[DFT (PBEsol)] Mg3Zn5O8 (Cm), -2.25% biaxial strain in the (100) plane: electron band mass = 0.23 m_e
[DFT-LDA] Ge2N2O (Cmc2_1), +2% biaxial strain in the (001) plane: electron band mass = 0.31 m_e
[DFT (PBEsol)] Si2GeO6 (C2): electron band mass = 0.52 m_e
[DFT-LDA] Cd3Mg4S4Se3 (R3m): electron band mass = 0.16 m_e
[DFT (PBEsol)] MgLaScO4 (I4mm), on the lattice of MgLaLuO4: electron band mass = 0.64 m_e
[DFT-LDA] zinc-blende InP (F-43m) (remark: doubtful: the gap is so narrow that the bands may be inverted): electron band mass = 0.02 m_e; vs measured: electron mass 0.077 m_e (conductivity)
[DFT (PBEsol)] calcite-type ZnCO3, +0.5% biaxial strain in the (0001) plane: electron band mass = 0.67 m_e
[rev-vdW-DF2] GeSi5N8 (I-4): electron band mass = 0.71 m_e
[DFT (PBEsol)] W2MoO9 (Cmmm), -1.2% uniaxial strain along [010] (remark: doubtful: the gap is so narrow that the bands may be inverted): electron band mass = 0.22 m_e
[DFT (PBE)] Cs4HgCdTe2 (R-3m), +1% biaxial strain in the (0001) plane: electron band mass = 0.34 m_e
[DFT (PBEsol)] Y2Sc2InGa2N7 (Imm2), +2% biaxial strain in the (010) plane, other dimensions held: electron band mass = 0.36 m_e
[r2SCAN+D3(BJ)] Ga4SeS3, 2D slab, -0.8% uniaxial strain in its plane, at right angles to a shortest lattice vector: electron band mass = 0.30 m_e
[DFT (r2SCAN)] orthorhombic MgSiN2 (Pna2_1): electron band mass = 0.36 m_e
[DFT-LDA] GeSc4Te7 (P-3m1): electron band mass = 0.60 m_e
[DFT (r2SCAN)] Sr2SnPbO6 (I4/m): electron band mass = 0.28 m_e
[DFT (PBEsol)] SnC2O6 (C222): electron band mass = 0.65 m_e